compound & symmetry & system & functional & surface formation energy [J m⁻²] \\
\hline
Sr$_3$YCoO$_6$ & R$\bar{3}$c & (11$\bar{2}$0) facet, 2 Sr termination above 2 O & r2SCAN+U & 1.05 \\
jeremejevite (Al$_6$(BO$_3$)$_5$F$_3$) & - & (0001) facet, BO$_3$ termination above 3 Al & DFT-r2SCAN & 1.38 \\
Y$_4$GeO$_8$ & Pnma & (110) facet, YO termination above O & DFT-r2SCAN & 1.49 \\
ZrGe & Pnma & (210) surface, ending in Ge over Zr & DFT-r2SCAN & 1.21 \\
VPt8 & I4/mmm & (110) surface, ending in 3 Pt over VPt2 & DFT-r2SCAN & 1.87 \\
SrAg$_2$Te$_2$ & P$\bar{3}$m1 & (10$\bar{1}$2) facet, Te termination above Ag & r2SCAN+rVV10 & 0.41 \\
NbCoRuPt & Pmmm & (111) surface, ending in NbCoRuPt over NbCoRuPt & DFT-r2SCAN & 2.39 \\
K$_2$CuNbS$_4$ & Fddd & (011) facet, K termination above S & r2SCAN+rVV10 & 0.25 \\
Gd$_5$Ir$_2$ & C2/c & (100) facet, Gd termination above Ir & DFT-r2SCAN & 0.93 \\
La$_3$Si$_3$Cl$_2$ & C2/m & (51$\bar{2}$) facet, Cl (out of SiCl) termination above Si (out of SiCl) and La$_2$Si$_2$Cl & r2SCAN+rVV10 & 0.91 \\
L11 PtCu & R-3m & (01-12) surface, ending in PtCu over PtCu & DFT-r2SCAN & 1.71 \\
Cu$_2$ZnSiTe$_3$S & Cm & (010) facet, Te termination above Cu & DFT-r2SCAN & 0.49 \\
Gd2CCl & R-3m & (01-12) surface, ending in Gd over CCl & DFT-r2SCAN & 1.15 \\
Y$_2$Rh$_3$Ge & R$\bar{3}$m & (10$\bar{1}$1) facet, half a layer of Rh termination above Y & DFT-r2SCAN & 1.67 \\
La$_2$Y$_2$Sn$_2$O & I4/mmm & (001) facet, La termination above Sn & DFT-r2SCAN & 0.69 \\
C$_7$H$_8$CuIN$_2$O & P$\bar{1}$ & (01$\bar{1}$) facet, H (out of OH$_2$) termination above OH (out of OH$_2$) and CH & r2SCAN+rVV10 & 0.13 \\
rhombohedral FeF$_3$ & R$\bar{3}$c & (10$\bar{1}$4) facet, F termination above FeF & r2SCAN+U & 0.83 \\
Sc$_3$Ni$_2$RhSn$_3$ & P$\bar{6}$2m & (10$\bar{1}$0) facet, half a layer of ScRhSn termination above Sn & DFT-r2SCAN & 1.56 \\
Mg$_3$NF$_3$ & Pm$\bar{3}$m & (210) facet, half a layer of MgF$_2$ termination above Mg$_2$NF & DFT-r2SCAN & 1.47 \\
GdNbO4 & I41/a & (101) surface, ending in GdO over O & DFT-r2SCAN & 1.19 \\
K2NiF4-type Sr$_2$CoO$_4$ & - & (101) facet, half a layer of O termination above Sr & DFT-r2SCAN & 1.22 \\
Ga$_4$NbO$_8$ & C2/m & (20$\bar{1}$) facet, O termination above Ga & DFT-r2SCAN & 0.91 \\
La$_3$V$_2$N$_6$ & I4/mmm & (001) facet, N termination above La & DFT-r2SCAN & 0.79 \\
CsGdS2 & R-3m & (10-11) surface, ending in half a plane of Cs over S & r2SCAN+rVV10 & 0.62 \\
Fe8Al & I4/mmm & (101) surface, ending in 3 Fe over Fe2Al & DFT-r2SCAN & 2.34 \\
Pd$_5$Ga$_3$ & Pbam & (201) facet, PdGa termination above Pd & DFT-r2SCAN & 1.25 \\
Mn$_3$Pd$_7$ & C2/m & (001) facet, half a layer of Mn termination above Pd and Pd & DFT-r2SCAN & 1.79 \\
LiPd$_2$Tl & I4/mmm & (112) facet, LiPd$_2$Tl termination above LiPd$_2$Tl & DFT-r2SCAN & 0.95 \\
W5Ge3 & I4/mcm & (100) surface, ending in W over Ge & DFT-r2SCAN & 1.49 \\
beta-WB & Cmcm & (010) surface, ending in B over W & DFT-r2SCAN & 2.61 \\
Ba2SrPt & Pnna & (001) surface, ending in half a plane of Sr over Pt & DFT-r2SCAN & 0.45 \\
Ba$_3$IrO$_7$ & P4/mbm & (001) facet, half a layer of Ba$_2$O termination above 2 O & DFT-r2SCAN & 0.95 \\